Computed values

Calculations on the (1 0 0) facet of Zn2ZrF8 (C2/m) (thickness t = 9.4 Å) with hybrid DFT (HSE06) yield an electron affinity χ of 2.68 eV.
With hybrid DFT (HSE06), we obtain for the neutral V(Sc) defect (5-fold site) in Sc7As2Te2 (Imm2) (33-atom supercell, referenced to the pure elements) (remark: doubtful: it includes the strain energy of another functional's geometry) an energy of formation of 1.61 eV.
Calculations on the (1 1 0) facet of TiAuZn2 (F-43m) (thickness t = 6.6 Å) with DFT (PBEsol) yield a DOS within ~0.2 eV of EF of 0.756 states/eV per atom.
Calculations on the (111) surface of Mg2C (Fm-3m) (15.7 Å film) with BEEF-vdW yield a surface energy σ of 0.94 J/m².
With hybrid DFT (HSE06), we obtain for the neutral Al(i) defect in Pt3Cu2Al10 (C2/m) (45-atom simulation cell) a DOS within ~0.4 eV of EF of 0.286 states/eV per atom.
With revTPSS, we obtain for Sn3PtS8 (P2/m) (remark: doubtful: it includes the strain energy of another functional's geometry) an E_form of -0.46 eV/atom.
With DFT-LDA, we obtain for the (1 0 0) facet of Ru3Ir (Pmmn) (thickness t = 8.5 Å) (remark: doubtful: it includes the strain energy of another functional's geometry) a surface energy σ of 3.20 J/m².
With hybrid DFT (HSE06), we obtain for the neutral V(Se) defect (site 1 of 4) in CdZnSSe (P3m1) (48-atom simulation cell) an average nearest-neighbor outward relaxation at the defect site of -0.338 Å and a greatest distance moved by any host atom of 0.568 Å.
With r2SCAN+D3(BJ)-ATM+SOC, we obtain for the (10-11) surface of hexagonal La2O3 (P-3m1) (8.9 Å film) a calculated bandgap energy of 1.71 eV. In the lab, bulk La2O3 (P-3m1) shows a band gap of 5.4 eV.
With DFT (r2SCAN), we obtain for the Pb(Sn) defect in Co2Si-type Pd2Sn (1/8 substitution) an energy of substitution of 0.83 eV.
Calculations on the H(O) defect (6-fold site) in tetragonal SrHfO3 (1/18 substitution) with r2SCAN+rVV10 (remark: doubtful: the moment doesn't fit the electron count, so bands are partly filled on this k-mesh) yield a calculated widest band gap in the vicinity of the Fermi level of 4.432 eV and a calculated E_gap (HOMO-LUMO) of 0.000 eV. In the lab, undoped SrHfO3 (cubic perovskite, Pm-3m) shows a band gap of 6.1 eV.
With hybrid DFT (HSE06), we obtain for the (11-20) facet of TiSe (P-6m2) (thickness t = 8.4 Å) a calculated bandgap energy of 0.00 eV.
With DFT (PBEsol), we obtain for Ag5Cu3 (C2/m) a DOS within ~0.2 eV of EF of 0.276 states/eV per atom.
Calculations on SrCaAuZn3 (Cm) with DFT (PBEsol) yield a DOS within ~0.4 eV of EF of 0.573 states/eV per atom.
Calculations on a neutral S vacancy (next to 1 Ag and 3 Cr) in Ag2Cr3TaS8 (R-3m) (28-atom cell) with DFT (r2SCAN) yield an average nearest-neighbor outward relaxation at the defect site of -0.410 Å and a greatest distance moved by any host atom of 1.705 Å.
With r2SCAN+rVV10, we obtain for the (0 1 0) facet of Ti6CoCu5 (Cmm2) (thickness t = 6.5 Å) a DOS within ~0.2 eV of EF of 0.778 states/eV per atom.
With DFT (r2SCAN), we obtain for the (0 1 0) facet of Zr2Pt2Ga (C2/c) (thickness t = 5.6 Å) a surface energy σ of 1.74 J/m².
Calculations on the (1 0 0) facet of SrCuGaSi2 (I-4m2) (thickness t = 6.4 Å) with r2SCAN+SOC (remark: doubtful: it includes the strain energy of another functional's geometry) yield a surface energy σ of 0.82 J/m².
Calculations on the (1 0 1) facet of CaLa4Au5 (P4/mmm) (thickness t = 10.8 Å) with r2SCAN+SOC yield a work function Φ of 3.29 eV.
Calculations on Pd6AuSb2 (C2/m) with PET-OMat-S (machine-learned potential) (remark: without LO-TO splitting) yield a top zone-centre optical mode of 185 1/cm.
With DFT (PBEsol), we obtain for the (100) surface of Fe2TlSe2 (I4/mmm) (3.6 Å film) a surface energy σ of 0.67 J/m².
Calculations on Hf2Nb2C3 (P-1) with DFT (r2SCAN) yield a cell length a of 3.235 Å, a unit cell dimension b of 5.509 Å, a c-axis length of 5.636 Å, a theoretical density of 10.26 g cm⁻³, a ⟨dNN⟩ of 2.199 Å and an average distance from Nb to its 4 nearest neighbors of 2.190 Å.
Calculations on Ta5Mo (Cmmm) with HISS yield a DOS within ~0.2 eV of EF of 0.819 states/eV per atom.
Calculations on Na2ReI6 (P-31m) with DFT (r2SCAN) (remark: not the ground state) yield a magnetization M of 0.33 μB per atom.
With DFT-LDA, we obtain for Sc4Ir2PdZn (R-3m) a DOS within ~0.4 eV of EF of 0.587 states/eV per atom.
Calculations on the (1 1 0) facet of In3NP2 (Cmc21) (thickness t = 3.8 Å) with HISS yield a calculated bandgap energy of 3.21 eV.
Calculations on the neutral Vac(S) defect (next to 2 Pt and 1 V) in VPtS4 (C2/m) (36-atom simulation cell) with PBEsol+DMFT yield a max. long-lived d moment (PM state) of 1.007 μB and a maximum instantaneous local moment of a d shell of 2.014 μB.
Calculations on the neutral Ti(Te) defect (next to 3 Hf) in a sheet of Hf2TiSe2Te4 (27-atom supercell, referenced to the pure elements) with PET-MAD-S 1.6 (machine-learned potential) yield an energy of formation of 3.45 eV.
Calculations on the (0 0 1) facet of IrBiTe (P213) (thickness t = 16.3 Å) with DFT (r2SCAN) yield a ⟨dNN⟩ of 2.656 Å, a height difference between the highest and lowest nuclei in the film of 14.85 Å and a minimum distance between any two atoms of 2.520 Å.
Calculations on the (1 0 0) facet of Pt7AlGe2 (I4/mmm) (thickness t = 6.0 Å) with DFT (PBEsol) yield a DOS within ~0.2 eV of EF of 0.463 states/eV per atom.
Calculations on Ni substituting for Al (11-fold site) in delta-Pd2Al3 (P-3m1) (1 in 27) with DFT (PBEsol) yield a DOS within ~0.4 eV of EF of 0.295 states/eV per atom.
With hybrid DFT (HSE06), we obtain for a neutral Ca interstitial in CaIn2SnO6 (R3) (30-atom cell, from the pure elements) (remark: doubtful: it includes the strain energy of another functional's geometry) an energy of formation of 0.69 eV.